First-principles data

ωB97X-D3(BJ) run on gaseous InHFCl⁺, doublet, cation of: chlorofluorohydridoindium finished: Hirshfeld charge on In = 0.96 e, Hirshfeld charge on H = 0.01 e, Hirshfeld charge on F = -0.27 e, Hirshfeld charge on Cl = 0.29 e, unpaired spin population on indium from Hirshfeld analysis = 0.01, unpaired spin population on hydrogen from Hirshfeld analysis = 0.00
LAK on r²SCAN geometries run on ZnO:Be (P63mc, [Be] = 2.6×10²¹ cm⁻³, 6.25% of Zn sites), periodic neutral impurities, r2SCAN lattice of the undoped host, spin-orbit coupling neglected (remark: the same calculation in HSE06 missed its lab check) finished: calculated doping-induced band gap change between the host-like band edges = 0.105 eV
r²SCAN run on amorphous InGaZnO4 with a low mass density of 5.53 g cm⁻³, O atom (bonded to 2 In and 1 Zn; 3.48 Å from the defect) at interstitial H (charge -1; as a hydroxyl; nearest metals Zn at 2.4 Å, In at 2.5 Å, In at 2.5 Å, In at 2.6 Å and Ga at 2.9 Å) (remark: such values missed their lab check; a learned potential made the glass; it may ionize in a larger cell; metals trap two of the electrons, and in HSE06 such forms are almost never as stable as charge +1) finished: ¹⁷O quadrupolar coupling constant C_Q = 5.16 MHz, η_Q = 0.10
r²SCAN ΔSCF on r²SCAN+rVV10 geometries run on silanol-terminated SiO2 (α-cristobalite, (101) face) with 4.9 single ≡Si–OH sites per nm², C atom (in C6H17N2OZr; bonded to 3 H and C; one of 2 alike) of the adsorbed product of the step O-Zr(NEtMe)3* + H2O → O-Zr(NEtMe)2(OH)* + HNEtMe (earlier: Zr(NEtMe)4 binds at O-H and loses NEtMe as HNEtMe), adsorbate coverage of 0.61 per nm² (remark: not checked against measurements; the product may have lower forms) finished: core-level C 1s binding-energy shift (relative to C bonded to 3 H and C in gaseous Zr(NEtMe)4) = -0.38 eV, initial-state part of the C 1s shift (relative to C bonded to 3 H and C in gaseous Zr(NEtMe)4) = 0.23 eV, final-state (screening) part of the C 1s shift (relative to C bonded to 3 H and C in gaseous Zr(NEtMe)4) = -0.61 eV
r²SCAN run on MoSi2 [I4/mmm], unsupported nanowire of diameter 1.26 nm with its axis along [110], made, wire stoichiometry Mo14Si28, 42 atoms in the 1D unit cell (remark: magnetic here, unlike the bulk, perhaps spuriously; functionals differ widely on its moments; its moments gain little, and may vanish with more k-points) finished: N(E_F) = 0.286 states/(eV atom)
one-shot HSE06 on r²SCAN+rVV10 orbitals and geometries run on slab model of the orthorhombic Pca21 ZrO2 (101) surface (free-standing, 8 cation layers), polar direction c, O exchanged for NH at a coverage of 3 per 37 Å² per face, face signs follow the as-cut polarization (remark: not checked against measurements; the film left that phase as it relaxed, and what it became depends on the search) finished: area-normalized excess energy ΔE/2A (average of both faces, relative to the crystal and free NH3 and H2O at 0 K) = 2.785 J m⁻², E − E_ref (ref.: bulk monoclinic P21/c with isolated NH3 and H2O at 0 K) = 868.2 meV per cation, substitution energy relative to the clean slab, per O replaced by NH, with NH3 as reactant and H2O as by-product (negative if exothermic) = 0.776 eV
LDA run on Sr and Ti co-doped wurtzite AlN (8.33% and 8.33% of cation sites, respectively), 0 GPa, Al40Sr4Ti4N48 quasirandom supercell, single configuration, one polar domain (remark: the same calculation in r2SCAN+rVV10 missed its lab check) finished: piezo coefficient d33 = 8.6 pm/V, piezo coefficient d31 = -3.4 pm/V, piezo coefficient d15 = -4.3 pm/V, effective piezoelectric coefficient d33,f of a clamped film along c = 5.80 pm/V
PBE0-D3(BJ) run on gaseous HfEt2 finished: E(triplet) − E(singlet) = 31.9 kJ mol⁻¹